Computed values

Q: What does HSE06 + one-dimensional multiphonon theory give for the P–vacancy complex (PSi–VC) in 4H-SiC (on the quasi-cubic site of C and the quasi-cubic site of Si, net spin 1 μB at charge +2 and 0 μB at charge +1, in a metastable form at charge +1) (remark: other routes probably dominate; such values missed their lab check badly, and real capture can be far faster)?
A: The hole capture cross section by direct multiphonon emission at 300 K for the defect in charge state +1 is 1.2e-22 cm², the hole capture cross section by direct multiphonon emission at 150 K for the defect in charge state +1 is 1.4e-23 cm², the hole capture cross section by direct multiphonon emission at 450 K for the defect in charge state +1 is 3.8e-22 cm², the hole capture coefficient Cp at 300 K by direct multiphonon capture, initial charge state +1 is 1.1e-15 cm³/s and the apparent activation energy Eσ for hole capture at charge +1, from the cross-section near 300 K is 0.08 eV.

Q: What does r2SCAN+rVV10 give for an isolated Ru atom adsorbed on 1L-WS₂ at +3% biaxial strain?
A: The nearest-neighbor S distance at the lowest-energy site is 2.28 angstrom, the Δz from the clean surface's topmost atom, at the most stable binding site is 1.18 angstrom, the net Bader charge at the lowest-energy adsorption site is 0.38 e and the adatom local spin magnetic moment, magnitude, by Hirshfeld analysis at the energetically most favorable site is 1.45 Bohr magnetons.